wurtzite-stannite Ag₂GeHgS₄ | DFT (PBEsol) | formation energy -0.24 eV/atom
Fe₂Pd₃PtRe₄ (P4mm, No. 99) | HSE06 hybrid DFT (remark: doubtful: it includes the strain energy of another functional's geometry) | formation energy 0.33 eV/atom
C12H10Se2 (P21/c) | r²SCAN+D3(BJ) | formation energy 0.16 eV/atom
NiPbY (P6₃/mmc, No. 194) | SevenNet-0 (machine-learned potential) | formation energy -0.41 eV/atom
ordered In₀.₆Al₀.₄P₀.₈As₀.₂ (Imm2, No. 44) | mBEEF | formation energy -0.47 eV/atom
CdHg₂S₂Se (Cmc2₁, No. 36) | revTPSS (remark: doubtful: it includes the strain energy of another functional's geometry) | formation energy -0.25 eV/atom
ordered PtSe₀.₅S₀.₅ (P4/mmm, No. 123) | r2SCAN meta-GGA | formation energy -0.02 eV/atom
AlAs₄BGa₆N₄ (P1, No. 1) | r2SCAN meta-GGA | formation energy -0.27 eV/atom
AgCNO (Pm, No. 6) | RPA@r²SCAN (remark: doubtful: it includes the strain energy of another functional's geometry) | formation energy 0.54 eV/atom
Ag₂CdSe₂SiTe₂ (Pc, No. 7) | TM (remark: doubtful: it includes the strain energy of another functional's geometry) | formation energy -0.15 eV/atom
Ir₃Mn (Cmcm, No. 63) | r2SCAN meta-GGA | formation energy -0.20 eV/atom
In3BiTe2 (I4/mmm) | MACE-MPA-0 (machine-learned potential) | formation energy -0.21 eV/atom
NiPt₂ (Cmcm, No. 63) | MACE-MPA-0 (machine-learned potential) | formation energy -0.07 eV/atom
AgCaO₂ (P4/mmm, No. 123) | r2SCAN meta-GGA | formation energy -1.73 eV/atom
Ag₂Co₂Cu₃ (R3m, No. 160) | DFT-LDA (remark: doubtful: it includes the strain energy of another functional's geometry) | formation energy 0.29 eV/atom
VF3 (C2/m) | r²SCAN+D3(BJ) | formation energy -3.15 eV/atom [experimental value: VF3 (R-3c): formation enthalpy = -1297 kJ/mol, or -3.3606 eV/atom (298.15 K)]
Y2AsBi (P4/mmm) | DFT-LDA | formation energy -1.24 eV/atom
GaIrLiNb (F4̄3m, No. 216) | vdW-DF-C09 | formation energy -0.57 eV/atom
Ca₂MnS₃ (P3̄m1, No. 164) | r2SCAN meta-GGA (remark: not the ground state) | formation energy -1.97 eV/atom
PbHg5S4Se2 (P3m1) | r2SCAN meta-GGA (remark: doubtful) | formation energy -0.23 eV/atom
C₂TiV₂ (Immm, No. 71) | HSE06 hybrid DFT (remark: doubtful: it includes the strain energy of another functional's geometry) | formation energy -0.80 eV/atom
Ba₂CdNRu (P4/mmm, No. 123) | r²SCAN+SOC | formation energy -0.38 eV/atom
W2Ir3Ru3 (P-3m1) | HSE06 hybrid DFT | formation energy -0.35 eV/atom
C₈O₄S₂ (Pnnm, No. 58) | DFT (PBEsol) (remark: doubtful: it includes the strain energy of another functional's geometry) | formation energy -0.06 eV/atom
NaAg2GaCl6 (R3) | DFT-LDA (remark: doubtful: it includes the strain energy of another functional's geometry) | formation energy -1.15 eV/atom
MgMn4Se2Te3 (I-4m2) | MACE-MPA-0 (machine-learned potential) | formation energy -0.40 eV/atom
Co₇Ni₅ (Pmm2, No. 25) | rev-vdW-DF2 (remark: doubtful: it includes the strain energy of another functional's geometry) | formation energy 0.01 eV/atom
BaBiO₆SnSr (F4̄3m, No. 216) | MACE-MPA-0 (machine-learned potential) | formation energy -2.11 eV/atom
H₇NPb₂S (Cc, No. 9) | HSE06 hybrid DFT (remark: doubtful: it includes the strain energy of another functional's geometry) | formation energy -0.03 eV/atom
Al₆Rh₅Ru (Cmmm, No. 65) | r2SCAN meta-GGA | formation energy -1.14 eV/atom
AgScSe₂ (P4₂/m, No. 84) | OFR2 | formation energy -0.95 eV/atom
MgPRb (P4/nmm, No. 129) | DFT (PBEsol) | formation energy -0.64 eV/atom